## CdClI (space group P2/m)
PBEsol+D3 results
ΔEf: -1.23 eV per atom

## CrPSe4 (space group C2/m)
HSE results
maximum site-projected spin moment: 2.996 μB